We ran PBEsol ΔSCF on r2SCAN+rVV10 geometries on an F atom (in C4F4; bonded to C, and to Hf of the surface) of reacted hexafluorobutadiene (split into C4F4 (on Hf and O) and 2 × F (on Hf)) on bare monoclinic HfO2(001) (coverage 0.95 per nm²) (remark: not checked against measurements; the surface is metastable, as it has a lower form; other products may be lower) and found that its F 1s binding energy shift with respect to the F–C (1.31 Å) F of the free C4F6 molecule is -3.21 eV.